Task: estimate the r2SCAN result for CoCuZnGa [P4mm].
Answer: interband ε2 (3 eV) 13 and interband ε2 (5 eV) 10

Q: What does r2SCAN give for Ni4Sb3As [P-6m2]?
A: The interband ε2 (3 eV) is 12 and the interband ε2 (5 eV) is 8.1.

Q: What does r2SCAN give for ScMg3Cu8 [R3m]?
A: The interband ε2 (3 eV) is 9.0 and the interband ε2 (5 eV) is 4.9.

Task: estimate the r2SCAN result for FeCo2RhN [P4/mmm].
Answer: interband ε2 (3 eV) 14 and interband ε2 (5 eV) 8.2

Q: What does r2SCAN give for CaAg3Sn3 [R-3]?
A: The interband ε2 (0.5 eV) is 81, the interband ε2 (0.75 eV) is 69, the interband ε2 (1 eV) is 47, the interband ε2 (1.25 eV) is 41, the interband ε2 (1.5 eV) is 33 and the interband ε2 (2 eV) is 27.

Task: estimate the r2SCAN result for Sr2Au6InGa [C2/m].
Answer: interband ε2 (3 eV) 4.8 and interband ε2 (5 eV) 4.6

Q: What does r2SCAN give for Ta5Ga2Si [I4/mcm]?
A: The interband ε2 (0.5 eV) is 51, the interband ε2 (0.75 eV) is 32, the interband ε2 (1 eV) is 29, the interband ε2 (1.25 eV) is 33, the interband ε2 (1.5 eV) is 29 and the interband ε2 (2 eV) is 19.

Q: What does r2SCAN give for Ba2Au5Ge [Imm2]?
A: The interband ε2 (0.5 eV) is 34, the interband ε2 (0.75 eV) is 50, the interband ε2 (1 eV) is 33, the interband ε2 (1.25 eV) is 22, the interband ε2 (1.5 eV) is 15 and the interband ε2 (2 eV) is 11.

Task: estimate the r2SCAN result for LaPd8Bi2 [Immm].
Answer: interband ε2 (0.5 eV) 71, interband ε2 (0.75 eV) 61, interband ε2 (1 eV) 45, interband ε2 (1.25 eV) 37, interband ε2 (1.5 eV) 31 and interband ε2 (2 eV) 18

Q: What does r2SCAN give for V2Ir5Pt [Amm2]?
A: The interband ε2 (0.5 eV) is 59, the interband ε2 (0.75 eV) is 56, the interband ε2 (1 eV) is 42, the interband ε2 (1.25 eV) is 41, the interband ε2 (1.5 eV) is 47 and the interband ε2 (2 eV) is 53.

Q: What does r2SCAN give for V3Cr2Ga [P4/mmm]?
A: The interband ε2 (3 eV) is 30 and the interband ε2 (5 eV) is 9.8.

Task: estimate the r2SCAN result for HfCuAl2 [Cmcm].
Answer: interband ε2 (3 eV) 18 and interband ε2 (5 eV) 13

Task: estimate the r2SCAN result for Zr3Pd2In3 [P-62m].
Answer: interband ε2 (3 eV) 15 and interband ε2 (5 eV) 11

Q: What does r2SCAN give for MgZrPtAu [F-43m]?
A: The interband ε2 (3 eV) is 8.2 and the interband ε2 (5 eV) is 8.9.

Q: What does r2SCAN give for YRu4P3 [P4/mmm]?
A: The interband ε2 (3 eV) is 12 and the interband ε2 (5 eV) is 8.8.

Q: What does r2SCAN give for NiCu [P4/nmm]?
A: The interband ε2 (0.5 eV) is 60, the interband ε2 (0.75 eV) is 45, the interband ε2 (1 eV) is 34, the interband ε2 (1.25 eV) is 30, the interband ε2 (1.5 eV) is 24 and the interband ε2 (2 eV) is 16.

Task: estimate the r2SCAN result for Ti2Rh3Al [P-3m1].
Answer: interband ε2 (0.5 eV) 72, interband ε2 (0.75 eV) 36, interband ε2 (1 eV) 27, interband ε2 (1.25 eV) 26, interband ε2 (1.5 eV) 21 and interband ε2 (2 eV) 17

Task: estimate the r2SCAN result for Nb3Mo [P4/mmm].
Answer: interband ε2 (3 eV) 19 and interband ε2 (5 eV) 20

Q: What does r2SCAN give for Ba2Pd6GeTe [C2/m]?
A: The interband ε2 (3 eV) is 9.5 and the interband ε2 (5 eV) is 4.7.

Q: What does r2SCAN give for Pd3Si [C2/m]?
A: The interband ε2 (3 eV) is 12 and the interband ε2 (5 eV) is 6.8.

Q: What does r2SCAN give for ThTl [Pbcm]?
A: The interband ε2 (3 eV) is 10 and the interband ε2 (5 eV) is 10.

Q: What does r2SCAN give for La2Pt2Ag3 [C2/m]?
A: The interband ε2 (3 eV) is 11 and the interband ε2 (5 eV) is 8.0.

Q: What does r2SCAN give for Ti4CrAl3 [P4/mmm]?
A: The interband ε2 (3 eV) is 18 and the interband ε2 (5 eV) is 6.9.

Q: What does r2SCAN give for Hf2TiZn5 [I4/mmm]?
A: The interband ε2 (0.5 eV) is 58, the interband ε2 (0.75 eV) is 45, the interband ε2 (1 eV) is 34, the interband ε2 (1.25 eV) is 28, the interband ε2 (1.5 eV) is 24 and the interband ε2 (2 eV) is 22.

Task: estimate the r2SCAN result for Hf2PtP2 [P6_3/mmc].
Answer: interband ε2 (3 eV) 15 and interband ε2 (5 eV) 8.9

Q: What does r2SCAN give for ScWB4 [Immm]?
A: The interband ε2 (0.5 eV) is 52, the interband ε2 (0.75 eV) is 30, the interband ε2 (1 eV) is 21, the interband ε2 (1.25 eV) is 17, the interband ε2 (1.5 eV) is 15 and the interband ε2 (2 eV) is 18.

Q: What does r2SCAN+U give for SrEuMnO4 [I4mm]?
A: The interband ε2 (0.5 eV) is 0.79, the interband ε2 (0.75 eV) is 0.77, the interband ε2 (1 eV) is 1.8, the interband ε2 (1.25 eV) is 1.9, the interband ε2 (1.5 eV) is 1.8 and the interband ε2 (2 eV) is 0.98.

Task: estimate the r2SCAN result for RhIr6Pt [P4/mmm].
Answer: interband ε2 (0.5 eV) 132, interband ε2 (0.75 eV) 75, interband ε2 (1 eV) 49, interband ε2 (1.25 eV) 42, interband ε2 (1.5 eV) 38 and interband ε2 (2 eV) 33

Q: What does r2SCAN give for SrNiAlSi2 [I-4m2]?
A: The interband ε2 (0.5 eV) is 4.5, the interband ε2 (0.75 eV) is 21, the interband ε2 (1 eV) is 21, the interband ε2 (1.25 eV) is 14, the interband ε2 (1.5 eV) is 17 and the interband ε2 (2 eV) is 17.

Task: estimate the r2SCAN result for CaRh3Sn2 [P6/mmm].
Answer: interband ε2 (0.5 eV) 32, interband ε2 (0.75 eV) 15, interband ε2 (1 eV) 19, interband ε2 (1.25 eV) 28, interband ε2 (1.5 eV) 23 and interband ε2 (2 eV) 12

Q: What does r2SCAN give for Cs2Na(CO3)2 [R-3m]?
A: The interband ε2 (0.5 eV) is 0.00, the interband ε2 (0.75 eV) is 0.00, the interband ε2 (1 eV) is 0.00, the interband ε2 (1.25 eV) is 0.25, the interband ε2 (1.5 eV) is 3.6 and the interband ε2 (2 eV) is 0.60.

Task: estimate the r2SCAN result for V2WSi2 [P4/mbm].
Answer: interband ε2 (0.5 eV) 80, interband ε2 (0.75 eV) 40, interband ε2 (1 eV) 42, interband ε2 (1.25 eV) 33, interband ε2 (1.5 eV) 22 and interband ε2 (2 eV) 19